Simulation summary

- vacuum-separated Hf₀.₅Zr₀.₅O₂ (001) slab containing 6 cation planes and constructed from the non-centrosymmetric orthorhombic structure (space group Pca2_1), polar axis c, Hf and Zr in alternate planes, 1×2 cell, with 2 × (OH⁻ added on the positive face and H⁺ added on the negative face), doped with 1 N for O and 1 F for O per 53 Å² cell, dopants in the middle layers: one-shot HSE06 on r2SCAN+rVV10 orbitals and geometries (remark: not checked against measurements; sensitive to the arrangement of H; the k-mesh can miss a band edge) ionisation energy (polarization's positive face) 6.84 eV, ionisation energy (polarization's negative face) 6.13 eV, electron affinity (polarization's positive face) 2.21 eV, electron affinity (polarization's negative face) 1.50 eV, calculated band gap (counting any surface states) 4.64 eV
- a free-standing (100) film of 6 cation layers cut from rutile (P42/mnm) SnO2, 2×1 cell, with 1 × (O added as a peroxide) on each face per 30 Å² cell: r2SCAN+rVV10 (remark: not checked against measurements; the k-mesh can miss a band edge) ionisation energy (mean of both faces) 8.02 eV, electron affinity (mean of both faces) 7.03 eV, calculated band gap (counting any surface states) 0.99 eV
- a free-standing (111) film of 6 cation layers cut from polar orthorhombic (Pca21) HfO2, polar axis c, with 1 × (OH⁻ added on the positive face and H⁺ added on the negative face), doped with 2 N for O and 1 O vacancy per 45 Å² cell, dopants in the outermost cation layer at the polarization's positive face: one-shot HSE06 on r2SCAN+rVV10 orbitals and geometries (remark: not checked against measurements; includes a lasting rearrangement of the host; sensitive to the arrangement of H; the k-mesh can miss a band edge) ionisation energy (polarization's positive face) 6.74 eV, ionisation energy (polarization's negative face) 6.14 eV, electron affinity (polarization's positive face) 1.66 eV, electron affinity (polarization's negative face) 1.07 eV, calculated band gap (counting any surface states) 5.07 eV